DFT results

According to the Boltzmann equation for a metal (r2SCAN, scaled by Ziman's formula, with PBEsol's spin-orbit correction), AlIr2O6 (P42/mnm) (spin-orbit: if heavy) has a phonon-limited resistivity at 77 K by Ziman's formula in r2SCAN, with any correction for spin-orbit coupling of 2.12 μΩ cm.
According to the Boltzmann equation for a metal (r2SCAN, scaled by Ziman's formula, with PBEsol's spin-orbit correction), TaNbC (tantalum niobium carbide) (P3m1, No. 156) (spin-orbit: if heavy) has a phonon-limited resistivity at 77 K by Ziman's formula in r2SCAN, with any correction for spin-orbit coupling of 2.72 μΩ cm.
At the the Boltzmann equation for a metal (r2SCAN, scaled by Ziman's formula, with PBEsol's spin-orbit correction) level, hafnium monoboride (Cmcm, No. 63) (spin-orbit: if heavy) shows a phonon-limited resistivity at 77 K by Ziman's formula in r2SCAN, with any correction for spin-orbit coupling of 2.07 μΩ cm.
At the the Boltzmann equation for a metal (r2SCAN, scaled by Ziman's formula, with PBEsol's spin-orbit correction) level, K5Na2Ca2Te3 (potassium sodium calcium telluride) (P-3m1, No. 164) (spin-orbit: if heavy) shows a phonon-limited resistivity at 77 K by Ziman's formula in r2SCAN, with any correction for spin-orbit coupling of 2.94 μΩ cm.
At the the Boltzmann equation for a metal (r2SCAN, scaled by Ziman's formula, with PBEsol's spin-orbit correction) level, TiSiTe (P4/nmm, No. 129) (spin-orbit: if heavy) shows a phonon-limited resistivity at 77 K by Ziman's formula in r2SCAN, with any correction for spin-orbit coupling of 2.17 μΩ cm.
At the the Boltzmann equation for a metal (r2SCAN, scaled by Ziman's formula, with PBEsol's spin-orbit correction) level, intermetallic V3WRe (I4mm, No. 107) (spin-orbit: if heavy) shows a phonon-limited resistivity at 77 K by Ziman's formula in r2SCAN, with any correction for spin-orbit coupling of 0.75 μΩ cm.
According to the Boltzmann equation for a metal (r2SCAN, scaled by Ziman's formula, with PBEsol's spin-orbit correction), BiTh3Te2 (P-3m1) (spin-orbit: if heavy) has a phonon-limited resistivity at 77 K by Ziman's formula in r2SCAN, with any correction for spin-orbit coupling of 4.55 μΩ cm.
At the the Boltzmann equation for a metal (r2SCAN, scaled by Ziman's formula, with PBEsol's spin-orbit correction) level, ordered Hf2In0.5Ga0.5C (R3m, No. 160) shows a phonon-limited resistivity at 77 K by Ziman's formula in r2SCAN, with any correction for spin-orbit coupling of 22.97 μΩ cm.
According to the Boltzmann equation for a metal (r2SCAN, scaled by Ziman's formula, with PBEsol's spin-orbit correction), K2BaTe (potassium barium telluride) (I4/mmm, No. 139) (spin-orbit: if heavy) has a phonon-limited resistivity at 77 K by Ziman's formula in r2SCAN, with any correction for spin-orbit coupling of 4.52 μΩ cm.
At the the Boltzmann equation for a metal (r2SCAN, scaled by Ziman's formula, with PBEsol's spin-orbit correction) level, Pt3TeSe2 (P-3m1, No. 164) (spin-orbit: if heavy) shows a phonon-limited resistivity at 77 K by Ziman's formula in r2SCAN, with any correction for spin-orbit coupling of 4.23 μΩ cm.
At the the Boltzmann equation for a metal (r2SCAN, scaled by Ziman's formula, with PBEsol's spin-orbit correction) level, intermetallic LiMg3PtAg3 (R-3m, No. 166) (spin-orbit: if heavy) shows a phonon-limited resistivity at 77 K by Ziman's formula in r2SCAN, with any correction for spin-orbit coupling of 2.31 μΩ cm.
According to the Boltzmann equation for a metal (r2SCAN, scaled by Ziman's formula, with PBEsol's spin-orbit correction), intermetallic Y3Pd7Au2 (P4/mmm, No. 123) (spin-orbit: if heavy) has a phonon-limited resistivity at 77 K by Ziman's formula in r2SCAN, with any correction for spin-orbit coupling of 0.82 μΩ cm.